silver bismuth sulfide (Ag3BiS4) [#121], lattice parameters set to Ag3BiSe4 values by HSE06 hybrid DFT => lowest Γ-point phonon frequency excluding acoustic modes (imaginary reported as negative) 32.03 1/cm
scandium zirconium gallium carbide (Sc2ZrGaC) [#123] by HSE06 hybrid DFT => lowest Γ-point phonon frequency excluding acoustic modes (imaginary reported as negative) 134.5 1/cm
TiHf3CN3 [#107] by PET-OMat-S (machine-learned potential) => lowest Γ-point phonon frequency excluding acoustic modes (imaginary reported as negative) 129.1 1/cm
Zn2Mg2SSe3 [#156], -2% uniaxial deformation along [11-20] by r2SCAN meta-GGA => lowest Γ-point phonon frequency excluding acoustic modes (imaginary reported as negative) 39.08 1/cm, average electronic part of the relative permittivity 5.067, direction-averaged n(0) 2.251
Sr2HfO4 [Pbam], -3% biaxial strain in the (001) plane by HSE06 hybrid DFT => lowest Γ-point phonon frequency excluding acoustic modes (imaginary reported as negative) 62.15 1/cm
calcium iridium ruthenium silicide (CaIrRuSi2) [#119] by HSE06 hybrid DFT => lowest Γ-point phonon frequency excluding acoustic modes (imaginary reported as negative) 165.8 1/cm
V3Zn intermetallic [#223] by r2SCAN meta-GGA => lowest Γ-point phonon frequency excluding acoustic modes (imaginary reported as negative) 106.0 1/cm
HgHfPd intermetallic [#129], lattice parameters set to MgHfPd values by GGA-PBEsol => lowest Γ-point phonon frequency excluding acoustic modes (imaginary reported as negative) 58.92 1/cm
Ga4P3As [P3m1], +0.5% biaxial strain in the (11-20) plane by r2SCAN meta-GGA => lowest Γ-point phonon frequency excluding acoustic modes (imaginary reported as negative) 59.45 1/cm, average electronic part of the relative permittivity 9.636, direction-averaged n(0) 3.104
MgZnPb2Br8 [C2/m], -4.5% uniaxial strain along [010] by rVV10 => lowest Γ-point phonon frequency excluding acoustic modes (imaginary reported as negative) 19.40 1/cm
chalcopyrite cadmium tin diarsenide by GGA-PBEsol => lowest Γ-point phonon frequency excluding acoustic modes (imaginary reported as negative) 40.03 1/cm, direction-averaged lattice contribution to the thermal conductivity at 300 K 7.864 W/mK, lattice thermal conductivity perpendicular to the c axis at 300 K 7.826 W/mK, c-axis lattice thermal conductivity at 300 K 7.938 W/mK, average κ_L at 300 K (isotopically pure) 8.004 W/mK; vs experiment: thermal conductivity 4 W/(m K) (298 K), thermal conductivity 4 W/(m K) (chalcopyrite, 300 K)
In2Al2PSb3 [R3m], -3% biaxial strain in the (0001) plane, other dimensions held by PET-OMat-S (machine-learned potential) => lowest Γ-point phonon frequency excluding acoustic modes (imaginary reported as negative) 23.15 1/cm